{"formula": "SrCaGe", "sg": "P4/nmm", "case": "(100) surface, 7.3 Å film", "xc": "PBEsol+D3(BJ)", "work function [eV]": 2.90}